Simulation summary

C1 Cr1 N1 Nb1 in #160 | PBE | crystal density: 7.056 g cm⁻³ | average nearest-neighbor distance: 2.102 Å | length of lattice vector a: 3.089 Å | unit-cell parameter c: 14.61 Å | average nearest-neighbor distance at the 6-coordinate Nb site: 2.196 Å
Cd1 Ge1 I2 O2 in #25 | PBE+D3(BJ) | near-Fermi-level density of states (DOS, window half-width ≈ 0.2 eV): 0.228 states/eV per atom
Hf1 Pt1 S4 in #10 | PBE+D3(BJ) | hole effective mass (harmonic mean over directions): 0.572 m_e | G_Hill: 25.67 GPa | E_VRH: 63.90 GPa | Poisson's ratio (Hill): 0.245
Ti3GeO8 in P2/m | PBE | K_0: 206 GPa
In3Ga2Sb5 in Cm | PET-MAD-S 1.6+D3(BJ) (machine-learned potential) | G_Hill: 23.77 GPa | E_VRH: 60.79 GPa | Poisson's ratio (Hill): 0.279 | empirical Vickers hardness estimate: 3.589 GPa | polycrystalline longitudinal sound velocity: 3.693 km/s | transverse acoustic velocity v_T in polycrystalline form: 2.045 km/s
cubic ZrO2 in #225, at 4 gigapascals | PBEsol | lowest zone-center optical phonon frequency (negative if imaginary): 263.3 cm⁻¹
Ni3 Pt1 in #12 | PBE | min. Ni–1NN distance: 2.528 Å | longest center-to-vertex distance in the Ni coordination polyhedron: 2.639 Å
C2 Si1 V1 in #186, ε_[1-100] = -0.75%, uniaxial | LDA | near-Fermi-level density of states (DOS, window half-width ≈ 0.2 eV): 0.517 states/eV per atom
CoPt in P63/mmc | EAM (force field) | G_Hill: 66.09 GPa | E_VRH: 181.2 GPa | elastic modulus C11: 334.0 GPa | elastic modulus C12: 208.9 GPa | elastic modulus C13: 170.8 GPa | elastic modulus C33: 333.9 GPa; vs observed: CoPt (phase not stated): Young's modulus 196.13 GPa (tempered after quenching, partly ordered)
ordered CaZr0.5Ti0.5O3 in #87 | BLYP (remark: doubtful) | m_e*: 1.01 m_e
Li3 S1 Te3 V1 in #160 | PBEsol | K_0: 10 GPa
MgHgI4 in P-4m2, +0.75% biaxial strain in the (001) plane | r2SCAN+D3(BJ) | calculated VBM–CBM gap: 2.18 eV